1. amorphous InGaZnO4, Ga atom (bonded to 4 O; 3.42 Å from the defect) at an O vacancy (charge +2; the missing O was bonded to 3 In and 1 Ga; nearest metals In at 2.2 Å, Ga at 2.4 Å, In at 2.4 Å, In at 2.6 Å and Ga at 3.4 Å): HSE06 on r2SCAN geometries (remark: such values missed their lab check; a learned potential made the glass) quadrupole coupling C_Q of ⁷¹Ga 19.5 MHz
2. amorphous Ga2O3, Ga atom (bonded to 5 O at 1.87 to 1.98 Å) (the higher in coupling of 2 such), non-defective cell, melt-quench realization 4: r2SCAN with semicore states (remark: such values missed their lab check; a learned potential made the glass; the sign means little, as η is near 1) quadrupole coupling C_Q of ⁷¹Ga 17.0 MHz
3. In-Ga-Zn oxide (amorphous, 2:2:1 metal atomic ratio), Ga atom (bonded to 5 O at 1.85 to 2.11 Å), non-defective cell, melt-quench realization 4: r2SCAN (remark: such values missed their lab check; a learned potential made the glass) quadrupole coupling C_Q of ⁷¹Ga -14.4 MHz, field-gradient asymmetry η 0.70
4. amorphous ternary oxide containing indium and gallium in a mole ratio of 1 to 5, Ga atom (bonded to 4 O; to 5 O without the defect; 2.48 Å from the defect) at interstitial H (charge -1; as H on metal; nearest metals Ga at 1.5 Å, Ga at 2.5 Å, In at 2.5 Å, Ga at 3.0 Å and Ga at 3.2 Å): LAK on r2SCAN geometries (remark: such values missed their lab check; a learned potential made the glass; usually not the lowest form at this charge; includes a lasting rearrangement of the glass) quadrupole coupling C_Q of ⁷¹Ga 15.8 MHz